monoclinic Ba1 Li1 Se3 Y1 (P2$_{1}$/m, #11) was studied in GGA-PBEsol (remark: doubtful), where its reciprocal of the direction-averaged inverse hole effective mass equals 0.804 m₀. monoclinic As3 Cd2 Ge2 P1 (C2, #5) was studied in HSE, where its reciprocal of the direction-averaged inverse hole effective mass equals 0.114 m₀. Within vdW-DF2, monoclinic Ca1 Cl2 S1 Sr1 (P2/m, #10) is found to have a reciprocal of the direction-averaged inverse hole effective mass of 1.191 m₀ and an enthalpy of mixing ΔH$_{mix}$ from the R$\bar{3}$m end members Ca$_{2}$SCl$_{2}$ and Sr$_{2}$SCl$_{2}$ of 9.155 meV atom⁻¹. monoclinic Al2 Cu1 I1 Se3 (Cm, #8) was studied in rev-vdW-DF2, where its reciprocal of the direction-averaged inverse hole effective mass equals 1.002 m₀. An ultrathin sheet of rhombohedral zinc telluride (ZnTe) (R$\bar{3}$m, #166) (3-layer slab) was studied in LDA, where its reciprocal of the direction-averaged inverse hole effective mass equals 0.211 m₀. Within rVV10, an ultrathin sheet of monoclinic Br6 Ge2 Pb1 (C2/m, #12) (3-layer slab) (remark: doubtful) is found to have a reciprocal of the direction-averaged inverse hole effective mass of 1.192 m₀. An ultrathin sheet of monoclinic ordered SnS$_{1.5}$Se$_{0.5}$ (Cm, #8) (2-layer slab) was studied in LDA, where its reciprocal of the direction-averaged inverse hole effective mass equals 0.436 m₀. Within GGA-PBEsol, K2RbAg3O6 (P2/m) is found to have a reciprocal of the direction-averaged inverse hole effective mass of 1.607 m₀, a G$_{Hill}$ of 21.77 GPa, an aggregate Young's modulus Y (VRH) of 57.04 GPa, a highest Gamma-point phonon wavenumber of the calculated cell of 574.1 cm-1, an enthalpy of mixing ΔH$_{mix}$ from the Pmmm end members RbAgO$_{2}$ and KAgO$_{2}$ of 2.127 meV atom⁻¹ and a Hill-averaged Poisson ratio of 0.310. IrSnSe (P21/c) was studied in GGA-PBEsol, where its reciprocal of the direction-averaged inverse hole effective mass equals 0.321 m₀, its G$_{Hill}$ equals 76.92 GPa, its aggregate Young's modulus Y (VRH) equals 193.9 GPa, its Hill-averaged Poisson ratio equals 0.260 and its aggregate compressional wave velocity V$_{P}$ equals 4.693 km s⁻¹. Within HSE, rhombohedral Pt2 Rb1 S3 (R$\bar{3}$m, #166) is found to have a reciprocal of the direction-averaged inverse hole effective mass of 1.910 m₀. Within rVV10, tetragonal As4 Cd2 Li4 Mg1 Zn1 (I$\bar{4}$2m, #121) is found to have a reciprocal of the direction-averaged inverse hole effective mass of 0.113 m₀. CsRbCd2P2 (P-3m1) was studied in mBEEF, where its reciprocal of the direction-averaged inverse hole effective mass equals 0.149 m₀. YMoN3 (P21/m) was studied in optB86b-vdW (remark: doubtful), where its reciprocal of the direction-averaged inverse hole effective mass equals 0.746 m₀. Within MS0, orthorhombic Fr2 Pd3 Te4 (Fmmm, #69) (remark: doubtful) is found to have a reciprocal of the direction-averaged inverse hole effective mass of 0.714 m₀. Within LDA, BiGaO3 (Pnma) is found to have a reciprocal of the direction-averaged inverse hole effective mass of 1.157 m₀. tetragonal As1 Ca1 Li1 (P4/nmm, #129) was studied in LAK, where its reciprocal of the direction-averaged inverse hole effective mass equals 0.387 m₀.